Simulation summary

TM predicts that aluminum replacing gallium (AlGa) (site 6 of 6) in monoclinic Ga₆NP₂As₃ (space group Pm) (1 in 12) (remark: doubtful: it includes the strain energy of another functional's geometry) has an energy of substitution of -0.23 eV. PET-OMat-S (machine-learned potential) predicts that aluminum replacing germanium (AlGe) in pyrochlore Lu₂Ge₂O₇ (space group Fd3̄m) (1 in 8) has an energy of substitution of -2.17 eV. rSCAN gives antimony replacing chromium (SbCr) (9-fold site) in orthorhombic Cr₅B₂P (space group Fmmm) (1 in 20) (remark: doubtful: it includes the strain energy of another functional's geometry) an energy of substitution of 4.89 eV. HSE06 gives Sc substituting for La (next to 7 Ga) in La4RhGa3 (space group Pmm2) (1 in 16) an energy of substitution of 0.43 eV. MACE-MPA-0 (machine-learned potential) gives nitrogen replacing sulfur (NS) (site 2 of 2) in orthorhombic SeS (space group P2₁2₁2₁) (1 in 16) (remark: doubtful: it includes the strain energy of another functional's geometry) an energy of substitution of 2.00 eV. HSE06 gives bromine replacing sulfur (BrS) (next to 3 Mg and 3 Pb) in monoclinic Pb₃Mg₂S₃Se₂ (space group C2/m) (1 in 9) (remark: doubtful: it includes the strain energy of another functional's geometry) an energy of substitution of 0.76 eV. PET-OMat-S (machine-learned potential) predicts that lead replacing tin (PbSn) in 4H-SnS₂ (1 in 8) (remark: doubtful: it includes the strain energy of another functional's geometry) has an energy of substitution of 1.31 eV. HSE06 gives iodine replacing tellurium (I_Te) (4-fold site) in tetragonal vanadium silver telluride V₄AgTe₈ (space group I4̄m2) (1 in 16) (remark: doubtful: the cell isn't fully relaxed) an energy of substitution of -0.53 eV.